Calculated properties

DFT-r2SCAN predicts that an O atom (bonded to 3 In and 1 Ga; 2.66 Å from the defect) at an O vacancy (charge +2; the missing O was bonded to 2 In and 2 Ga; nearest metals Ga at 2.4 Å, In at 2.5 Å, Ga at 2.6 Å, In at 2.9 Å and In at 3.6 Å) in amorphous phase of In-Ga-Zn-O with 2:3:1 cation stoichiometry (remark: not checked against measurements; a learned potential made the glass; without the cell's charged background, about 0.2 eV higher per unit of positive charge; with the core hole its sign may differ) has an O 1s XPS binding energy shift (initial-state approximation) referenced to the mean of all O sites in the defect-free film of 0.38 eV and a change in the atom's initial-state O 1s binding energy on introducing the defect of 0.42 eV. HSE06 on r²SCAN geometries predicts that an In atom (bonded to 5 O at 2.04 to 2.22 Å) in amorphous phase of In-Ga-Zn-O with 4:1:1 cation stoichiometry (defect-free, quenched sample 5) (remark: such values missed their lab check, which had only other elements; a learned potential made the glass) has a C_Q (e²qQ/h) of ¹¹⁵In of 257 MHz. DFT-HSE06 gives a pair made of nitrogen-site carbon and nitrogen-site carbon in AlN (charge -1, spin 1/2, about Cs symmetry, nucleus: N with 4 Al at 1.88 to 1.92 Å, 3.08 Å from the atom with the most spin, mean of 2 alike) a smallest-magnitude principal value of the ¹⁴N hyperfine tensor of 2.43 MHz, a ¹⁴N principal hyperfine coupling constant (middle by magnitude) of 2.47 MHz, a ¹⁴N hyperfine A-tensor eigenvalue with the largest absolute value of 6.28 MHz and a core-polarization contribution to the ¹⁴N isotropic hyperfine coupling constant of -1.15 MHz. PBE0-D3(BJ) on r²SCAN+rVV10 geometries gives the reaction Al-O + HCl → Al-Cl + H-O of one molecule with one Al-O bond in vitreous Al3O3N (at one 1.72 Å bond picked as typical, with the attacked Al bonded to 3 O and 1 N, and the leaving O to 3 Al at angles of 109° and 144° to the bond) (remark: the same calculation in r2SCAN+rVV10 missed its lab check on reaction energies; a learned potential made the glass; other bonds change too; the search is unsure in glasses with a metal; the molecule falls apart with no barrier; the attacked bond doesn't fully break) an overall reaction energy from the free gas molecule and guest-free glass to the product (negative if downhill) of 2.39 eV. DFT-r2SCAN predicts that Co on C's site at the Lomer edge dislocation in C (space group Fd-3m) (Burgers vector 1/2⟨110⟩, line along ⟨110⟩, glide plane (001), core structure: 5/7 ring, one defect per 10.1 Å of line) (remark: not checked against measurements; the crystal between the cell's cores is strongly sheared) has a charge transition level ε(+1/0) at the dislocation core, relative to the bulk VBM of 0.21 eV, a charge transition level ε(0/-1) at the dislocation core, relative to the bulk VBM of 2.02 eV, a charge transition level ε(+1/0) in the bulk, relative to the VBM of 1.60 eV, a charge transition level ε(0/-1) in the bulk, relative to the VBM of 2.96 eV and a charge transition level ε(-1/-2) in the bulk, relative to the VBM of 4.20 eV. RPBE//rev-vdW-DF2 predicts that the reaction chd* → cyclo[CH2CHCHCHCHCH]* + H* on Si/Ti-terminated Ti5Si3(0001) (chd: 1,3-cyclohexadiene) (remark: not checked against measurements; the program warned about an electronic state) has a reaction energy with each species adsorbed separately of -0.81 eV. r²SCAN on r²SCAN+rVV10 geometries gives a Ga atom (bonded to 3 I, and to O of the surface) of intact adsorbed GaI3 on α-cristobalite SiO2(101) with 4.9 single silanols per nm² (coverage 0.61 per nm²) a Q_Bader of Ga (ground state) of 1.19 e, a q_Bader(Ga) with the core hole (hole charge included) of 1.26 e and a gain in QTAIM electron population of the adsorbate due to the core hole (exaggerates the charge transfer) of 0.11. r²SCAN+rVV10 predicts that the reaction Ga(OiPr)* + 2 F* → Ga vacancy + GaF2(OiPr)(g) at a top Ga atom (originally bonded to 5 F) on GaF3(01-12) at its fivefold site (2.01 nm² cell) (remark: not checked against measurements) has a desorption energy (E_des) of the etch product of 5.18 eV. rev-vdW-DF2//r²SCAN+rVV10 predicts that the etch step *Zr + *OH + HF(g) + NH3(g) → *Zr-F + H2O(g) + NH3(g) (HF turning OH into H2O, with NH3 as the proton's relay) on hydroxylated monoclinic ZrO2(-111) with 2.3 terminal OH, 2.3 bridging OH and 2.3 H2O per nm² (1.33 nm² cell) (remark: not checked against measurements; a higher saddle may lie on the way; the product is barely a minimum; the saddle covers only a later part of the step; the saddle covers only part of the step) has a backward activation energy Ea,b (adsorbed products as reference) of 0.00 eV. r²SCAN ΔSCF on r²SCAN+rVV10 geometries gives an I atom (bonded to In; accepting 2 H bonds from O; one of 3 alike) of intact adsorbed InI3 on α-Al2O3 (0001) (hydroxylated, bridging OH: 15.3 nm⁻²) (coverage 0.73 per nm²) (remark: not checked against measurements) an I 3d5/2 core-electron binding energy shift (ΔCEBE) relative to I bound to In in an isolated InI3 molecule of -3.08 eV, an initial-state contribution to the iodine 3d5/2 chemical shift from iodine bonded to indium in InI3 vapour of -2.27 eV and an electronic relaxation part of the iodine 3d5/2 XPS shift, referenced to I attached to In in InI3 vapour of -0.81 eV. PBEsol ΔSCF on r²SCAN+rVV10 geometries gives an O atom (bonded to C, and to Hf of the surface) of intact adsorbed CF3COOH on fluorinated monoclinic HfO2(-111), with 18.3 F per nm² (coverage 0.76 per nm²) (remark: its lab check passed, but had no case like this; the surface is metastable, as it has a lower form; a bond of the surface opens) an O 1s binding energy (referenced to the vacuum level of the adsorbate-free surface, calibrated to one measured line) of 539.81 eV and an O 1s core-level shift with respect to the substrate line of 1.98 eV. detailed balance with unit sticking on optB88-vdW//rev-vdW-DF2 gives Al(iPr-amd)(CH3)2 adsorbed on Al-terminated Ni2Al3(10-11) (iPr-amd: N,N'-diisopropylacetamidinate) (remark: the same calculation in rev-vdW-DF2 missed its lab check on binding energies; some starts fell apart, so it may be short-lived) a lg(k_des/s⁻¹) at T = 200 °C of 2.0, a lg(k_des/s⁻¹) at T = 300 °C of 5.4 and a lg(k_des/s⁻¹) at T = 400 °C of 7.8. r²SCAN+rVV10 gives a 5-atom Zn cluster on Mo(110), with half a layer of O in threefold hollows (2×1) (unreacted with the surface) (remark: this method missed its lab check; a larger cell may hold a lower, longer shape; the flat form isn't level) an energy of the heaped or upright form relative to the flat-lying form of 0.25 eV. ωB97M-V with measured sublimation enthalpies gives the reaction 1/2 [Cu(Me-amd)]2(g) + 1/2 H2(g) → Cu(s) + HMe-amd(g) (HMe-amd: N,N'-dimethylacetamidine, Me-amd: N,N'-dimethylacetamidinate) (remark: this method missed its lab check) a ΔH(298 K) of reaction of -0.65 eV. r²SCAN-D4/SMD//B3LYP-D4 gives the wet-etch step in which aqueous OH⁻ breaks the Hf-O bond of the HfO2 cluster model Hf(OH)3-OHf(OH)3 (6 further explicit waters, etchant at 1 mol/L, hydrolysis) (remark: this method missed its lab check; the metal has fewer neighbors than in many solids, so may react far more easily than its film; the metal may hold too few waters; ωB97M-V's barriers on metals are below measured ones; forms with a further bridge, which can be much lower, were left out) a ΔG‡ at 25 °C (maximum rise in G from the reactants or any prior minimum) of 46.4 kJ/mol and a log10(k_Eyring/s⁻¹) per bond at 25 °C with 1 mol/L etchant of 4.7. DFT-HSE06 gives a pair made of oxygen-site carbon and oxygen-site carbon in beta-Ga2O3 (charge +1, spin 1/2, on the O site with 3 Ga at a mean 1.91 Å and the O site with 3 Ga at a mean 1.91 Å, about Ci symmetry) a spin population summed over all C atoms of 0.47 electrons, a spin population summed over all Ga atoms of 0.33 electrons and a spin population summed over all O atoms of 0.20 electrons. DFT-PBEsol predicts that polar orthorhombic (Pca21) Hf0.5Zr0.5O2 with Sc on 9.38% of the cation sites and V on 9.38% of the cation sites (stress-free, one quasi-random Hf13Zr13Sc3V3O64 cell, uniform polarization reversal through the tetragonal structure) (remark: not checked against measurements) has a switching barrier Eb of 39.4 meV per formula unit, an energy offset of the reversed-polarization state from the starting state, without dopant migration of 0.3 meV per formula unit and a Ps = ΔP/2 along the c axis of 44.6 μC/cm². r²SCAN on HSE06 geometries gives a pair made of oxygen-site nitrogen and oxygen-site fluorine in cubic O3Y2 (space group Ia-3) (charge +1, spin 1/2, about C1 symmetry, nucleus: O with 4 Y at 2.26 to 2.30 Å, 2.95 Å from the atom with the most spin) (remark: in a test radical the isotropic part was over 25% off the all-electron value) an isotropic ¹⁷O hyperfine constant A_iso of -5.72 MHz and an anisotropic part b of the ¹⁷O hyperfine interaction (A∥ = a_iso + 2b) of -4.41 MHz. HSE06 (relaxed in HSE06) predicts that the F dopant at the O site of amorphous Ga-Zn-O with cation ratio Ga:Zn = 1:5 (at an O site originally bonded to Zn at 1.93 Å, Zn at 1.95 Å, Zn at 1.95 Å, Zn at 2.02 Å) (remark: a learned potential made the glass; not checked against measurements; one site in one model) has a ΔE_rxn of O vacancy filling (½F2 reference, charge +2 → +1, EF = EC, negative when favored) of -5.56 eV. rev-vdW-DF2 predicts that the reaction Rh(CH2CHCHCH2)(Cp)* → Rh(CH2CHCCH2)(Cp)* + H* on Rh(111) precovered with 7.6 CO per nm² (1.57 nm² cell) has a r(C···H) of the scissile bond in the transition structure of 1.70 angstrom, an imaginary frequency of the transition state (magnitude, rigid slab) of 471 cm⁻¹, a total net Bader charge of the adsorbed species in the TS geometry of 0.40 e and a zero-point energy correction to the forward activation energy of -0.19 eV. ωB97X-D3(BJ) predicts that an intermediate of the gas-phase ligand exchange Ir(acac)(cod) + Al(CH3)2Cl → Ir(cod)Cl + Al(acac)(CH3)2 (singlet, with both the old and the new bonds; acac: acetylacetonate, cod: 1,5-cyclooctadiene) has a S − ΣS(free reactants) at 298 K, 1 bar of -181.4 J/(mol K) and a sum of Hirshfeld atomic charges Σq over the fragment from reactant 1 of 0.13 e. DFT-r2SCAN predicts that interstitial O near the interface of amorphous HfO2 on amorphous InGa3Zn2O8 (3.1 Å into the amorphous HfO2 from interface 1, bonded to 1 Hf + 2 O at charge +2, bonded to 4 Hf at charge -2) (remark: one site in one model; the glass itself may hold the carrier; the defect moves or rebonds away from this site; the same calculation in HSE06 missed its lab check) has a trap energy ET − EV for the +1/0 transition, with respect to the a-InGa3Zn2O8 valence band of 0.87 eV. rev-vdW-DF2 gives an ordered monolayer of the thiol C12H23F3S (R-SH → RS* + H*, R = 12,12,12-trifluorododecyl, H* on a surface anion) on bare rutile SnO2(110) (remark: this kind of calculation missed its lab check; sensitive to the slab's thickness) a grafting density σ with minimum energy per molecule (σ = 2.33, 3.11 or 4.66) of 2.33 molecules/nm². TASK predicts that an As vacancy near the interface of pseudomorphic In0.5Al0.5As on In0.5Ga0.5As(001) (8.1 Å into the In0.5Al0.5As from interface 2, at a site bonded to 2 Al + 2 In) (remark: one site in one model; one charge is only metastable; the defect moves or rebonds away from this site; includes a wider rearrangement of the stack; not converged with the cell's size; the same calculation in HSE06 missed its lab check) has an ε(-2/-3) − E_VBM, In0.5Ga0.5As of 1.08 eV.